{"formula": "OH-terminated amorphous HfO2 (6.7 OH nm⁻²)", "case": "F atom (bonded to Si, and to Hf of the surface) of intact adsorbed SiF2, surface coverage 0.84 nm⁻²", "xc": "r2SCAN on r2SCAN+rVV10 geometries", "remark": "one small patch, and a learned potential made the glass", "ground-state Bader charge of F [e]": -0.87, "final-state partial charge on F from Bader analysis, including the charge of the core hole [e]": -0.08, "core-hole-induced increase in the adsorbate's Bader electron count (overestimates CT)": 0.13}